First-principles data

* BaCuAgGeS3Se [P1]: HSE06 mean atomic volume 24 Å^3/atom
* Al2 Ba1 S4 [I422, #97]: PBEsol mean atomic volume 25 Å^3/atom
* palmierite-type Ba3Nb2O8 [R-3m, #166], (10-10) plane strained biaxially by -3%: DSH computed minimum direct energy gap 7.746 eV
* Ca2 Ir2 Si1 Zn1 [P4mm, #99]: HSE06 computed band-gap energy 0.0 eV
* ordered BaTe0.25Se0.75 [R-3m, #166]: r2SCAN+D3(BJ)-ATM+SOC enthalpy of formation -2.3 eV atom⁻¹
* Mg2 Y1 [P6/mmm, #191]: HSE06 compression modulus 39 GPa
* PdPtSn2S8 [P-1], +3.6% biaxial strain in the (100) plane: r2SCAN+D3(BJ) mean atomic volume 22 Å^3/atom
* Cd2Hg2SeTe3 [P3m1]: PBEsol enthalpy of formation -0.3 eV atom⁻¹
* ordered Mg0.5Zn1.5GeO4 [R-3m, #166]: r2SCAN hole conductivity effective mass (directional harmonic mean) 1.231 m_0, largest normal-mode wavenumber at the simulation cell's Brillouin-zone center 758.8 cm⁻¹, ΔH_mix relative to Mg2GeO4 (Fd-3m) and Zn2GeO4 (Fd-3m) -2.431 meV/atom
* Hf2 Mg2 Pd1 [I4/mmm, #139]: PBEsol lowest optical phonon frequency at Γ (imaginary shown as negative) 68.71 cm⁻¹
* Cr2 Ni1 [Fd-3m, #227]: r2SCAN electronic density of states near the Fermi level (within about 0.2 eV) 0.973 states/eV per atom
* Al2 Mg2 S3 Te2 [P-3m1, #164], at 1.5 gigapascals: HSE06+D3 computed minimum direct energy gap 3.685 eV
* Au1 Pt1 Y2 [Fm-3m, #225]: LAK electronic density of states near the Fermi level (within about 0.2 eV) 0.617 states/eV per atom, Fermi-surface average of v_F 6.547 10⁵ m/s
* Ir1 Mo5 [Cmmm, #65]: HSE06 electronic density of states near the Fermi level (within about 0.2 eV) 0.737 states/eV per atom
* Mg1 S1 Se1 Te1 Zn2 [C2, #5]: r2SCAN mean atomic volume 25 Å^3/atom
* Pd1 Pt1 Te4 [P2_1/c, #14]: rVV10 lowest optical phonon frequency at Γ (imaginary shown as negative) 52.82 cm⁻¹
* S1 Se3 Ta1 W1 [Pm, #6]: rVV10 enthalpy of formation -0.7 eV atom⁻¹
* B1 In2 N1 Zr4 [P-3m1, #164]: r2SCAN mean atomic volume 19 Å^3/atom
* Bi1 In2 Ni4 Sb1 Ti4 [I-4, #82]: r2SCAN+rVV10 hole conductivity effective mass (directional harmonic mean) 0.869 m_0, ΔH_mix relative to Ti2Ni2InSb (I-42d) and Ti2Ni2InBi (I-42d) 0.785 meV/atom
* ScAg2Zn3 [P6/mmm]: TM mean atomic volume 17 Å^3/atom
* Al1 Cd1 Cu1 S3 [Cm, #8]: PBEsol (remark: without LO-TO splitting) highest Γ-point phonon frequency 462 cm⁻¹
* Au3In [Pm-3m]: LDA electronic density of states near the Fermi level (within about 0.2 eV) 0.326 states/eV per atom, Fermi-surface average of v_F 11.25 10⁵ m/s
* Mo3 Pb1 [Pm-3n, #223]: N12 enthalpy of formation 0.4 eV atom⁻¹
* Fe4 Ta1 Ti1 [F-43m, #216]: SevenNet-0 (machine-learned potential) polycrystalline shear modulus in the Voigt-Reuss-Hill approximation 49.34 GPa, Young's modulus (Voigt–Reuss–Hill average) 132.3 GPa, elastic stiffness constant C11 198.0 GPa, elastic stiffness constant C12 109.1 GPa, elastic stiffness constant C44 52.92 GPa, VRH Poisson's ratio 0.341
* Au4 Bi1 Cd2 Sb2 Sn3 [I-42m, #121]: MACE-MPA-0 (machine-learned potential) polycrystalline shear modulus in the Voigt-Reuss-Hill approximation 11.20 GPa, Young's modulus (Voigt–Reuss–Hill average) 31.69 GPa, elastic stiffness constant C11 86.36 GPa, elastic stiffness constant C12 50.69 GPa, elastic stiffness constant C13 50.38 GPa, elastic stiffness constant C33 84.23 GPa
* theta-MnN [I4/mmm, #139], (001) plane strained biaxially by +0.8%: MACE-MPA-0 (machine-learned potential) largest normal-mode wavenumber at the simulation cell's Brillouin-zone center 323.4 cm⁻¹, strain energy 0.701 meV/atom, mean in-plane stress (negative in compression) 1.564 GPa
* B4 N3 P1 [Imm2, #44]: HSE06 computed band-gap energy 2.3 eV
* Ag2 Cd1 O4 Si1 [I-42m, #121]: HSE06 enthalpy of formation -1.4 eV atom⁻¹
* Cr2FeCoAl8 [I4/mmm]: PET-OMat-S (machine-learned potential) (remark: not the ground state) lowest optical phonon frequency at Γ (imaginary shown as negative) 125.6 cm⁻¹
* Ga1 Y3 Zn2 [C2/m, #12]: SevenNet-0 (machine-learned potential) mean atomic volume 23 Å^3/atom
* C1 Sn1 Sr1 [P4/nmm, #129], with the lattice vectors of SrSnN: r2SCAN avg. NN distance r_NN 2.192 Å, average first-shell bond length around the C site 2.006 Å
* Ag2 B1 [Fm-3m, #225]: r2SCAN a-axis length 5.596 Å, density ρ 8.587 g/cm3, avg. NN distance r_NN 2.423 Å, average bond length from B to its 8 closest atoms 2.423 Å